DFT results

PBEsol on r2SCAN geometries gives one impact of a neutral 5 eV O atom on fluorinated monoclinic HfO2(-111), with 18.3 F per nm² (incident along the normal, on a line that passes 1.14 Å from F 1.0 Å above the top and 1.30 Å from Hf 0.5 Å below the top, slab at 0 K) (remark: not checked against measurements; one trajectory, not a mean) a long-term energy change, relaxed O-bearing slab and sputtered species at rest, relative to the intact slab plus the free O projectile of -1.96 eV.
transition-state theory on HSE06-D3(BJ)//r2SCAN+rVV10 gives the etch step (*NH)SiF(CH3)2 + H2O(g) → *NH2 + SiF(CH3)2(OH)(g) (H2O breaking the last Si-N back bond) on α-cristobalite SiO2(101) surface with 4.9 single silanols/nm² (in-plane cell area of 1.63 nm²) (remark: r2SCAN+rVV10 missed its lab check on barriers) a log10 of the forward rate per vacant site (s⁻¹) from the gas at a reactant partial pressure of 1 Torr and 25 °C of -9.1, a log10 of the forward rate per vacant site (s⁻¹) from the gas at a reactant partial pressure of 1 Torr and 250 °C of -4.2, a log10 of the forward rate per vacant site (s⁻¹) from the gas at a reactant partial pressure of 1 Torr and 600 °C of -1.5, a log10(k/s⁻¹) for barrier crossing from the adsorbed state at 25 °C of -6.2, a log10(k/s⁻¹) for barrier crossing from the adsorbed state at 250 °C of 1.9 and a log10(k/s⁻¹) for barrier crossing from the adsorbed state at 600 °C of 6.3.